At the DFT (r2SCAN) level, praseodymium rhodium germanide (Pr<sub>2</sub>Rh<sub>3</sub>Ge) [R-3m] shows a ρλ along the worst axis of 16.8 ×10⁻¹⁶ Ω m².

According to DFT (r2SCAN), Mg5Au2In2 [Cmce] has a ρλ along the worst axis of 16.6 ×10⁻¹⁶ Ω m².

According to DFT (r2SCAN), yttrium silicide (Y<sub>4</sub>Si<sub>7</sub>) [C2/m] has a ρλ along the worst axis of 34.2 ×10⁻¹⁶ Ω m².

According to DFT (r2SCAN), lanthanum magnesium phosphide (LaMg<sub>2</sub>P<sub>2</sub>) [P-3m1] has a ρλ along the worst axis of 511 ×10⁻¹⁶ Ω m².

At the DFT (r2SCAN) level, Cu2Te2Se [P-1] shows a ρλ along the worst axis of 148 ×10⁻¹⁶ Ω m².

According to DFT (r2SCAN), CoGa<sub>2</sub> intermetallic [Fddd] has a ρλ along the worst axis of 18.8 ×10⁻¹⁶ Ω m².

At the DFT (r2SCAN) level, molybdenum aluminum antimonide (MoAlSb) [I4mm] shows a ρλ along the worst axis of 117 ×10⁻¹⁶ Ω m².

According to DFT (r2SCAN), MgAg14Al [Amm2] has a ρλ along the worst axis of 12.4 ×10⁻¹⁶ Ω m².